First-principles data

RbUTaS6 in P312, no. 149 by r2SCAN+rVV10 shifted to the HSE06 gap -> n(0) 2.61, ε_inf 6.83, refractive index n (λ = 589 nm) 3.29, long-wavelength birefringence 0.408, birefringence Δn at 589 nm 0.968, E_onset (direct absorption, α = 1/μm) 1.98 eV
Sc4Ni3Au in R-3m, no. 166 by r2SCAN -> Fermi-level density of states 0.64 per eV per atom
V5W7 in C2/m, no. 12 by r2SCAN -> mean Bader basin volume V_Bader of V 10.9 Å³, mean Bader basin volume V_Bader of W 17.5 Å³
HfAuSi in Pnma by r2SCAN -> average interband ε₂ between 800 and 2500 nm 26
Hf4GaAsN2 in P-6m2 by r2SCAN -> electron occupation of the 4s subshell per arsenic atom 1.4, normalized first moment of the occupied As 4s projected density of states about EF -11.91 eV, electron occupation of the 4p subshell per arsenic atom 3.7, normalized first moment of the occupied As 4p projected density of states about EF -3.75 eV, electron occupation of the 2p subshell per nitrogen atom 4.0, normalized first moment of the occupied N 2p projected density of states about EF -5.86 eV
Ti6Rh5Cu in Immm, no. 71 by r2SCAN -> Ti 3d projected DOS at the Fermi level (states/eV per Ti atom) 1.30, Rh 4d projected DOS at the Fermi level (states/eV per Rh atom) 0.48, Cu 3d projected DOS at the Fermi level (states/eV per Cu atom) 0.14
MgInRhO4 in P4122 by r2SCAN -> in-plane (ab) hole effective mass 2.6 mₑ, hole mass parallel to the c-axis 4.8 mₑ
LaPd in Cmcm, no. 63 by r2SCAN -> plasma energy 4.74 eV, square root of the mean-square Fermi velocity 5.60 ×10⁵ m/s, electrical resistivity times electron MFP 12.6 ×10⁻¹⁶ Ω m², plasma frequency along the direction where it is lowest 3.97 eV, ωp,max 5.41 eV, resistivity–mean free path product along the best axis 9.51 ×10⁻¹⁶ Ω m²